Calculated properties

RPBE on rescaled r2SCAN geometries gives the nitrogen interstitial in WSi2 (I4/mmm, no. 139) (P_NH3 = P_H2 = 1 bar, solid solution only, compounds not considered) (remark: not checked against measurements) a log₁₀ solubility of N (N/host atomic ratio) at 100 °C of -49.6, a log₁₀ solubility of N (N/host atomic ratio) at 400 °C of -27.0 and a log₁₀ solubility of N (N/host atomic ratio) at 800 °C of -16.3.